Simulation summary

compound; symmetry; case; functional; remark; result
KYMg17; R3m, No. 160; -; r²SCAN; -; B0 35 GPa
NaTb3Se4; Pm-3m, No. 221; -; r²SCAN+rVV10; 4f moments left out; net magnetization 0.00 μB per atom
ScZrBi; I4/mmm, No. 139; -; r²SCAN+rVV10; -; B0 82 GPa
LuIn3Al8Sb12; P1, No. 1; -; HSEsol; -; V/N 30.7 Å3/atom
K2Pb2Te3; I213; -; HSE06; -; calculated band gap 1.38 eV
TlGa15Ge8S8; C2, No. 5; (20-3)-oriented surface; r²SCAN; may be polar; E_surf 0.70 J m-2
Ni2Ir; Cmcm, No. 63; -; r²SCAN; -; B0 239 GPa
RbPrTe4; P4/nbm; (113) surface; r²SCAN; -; E_surf 0.36 J m-2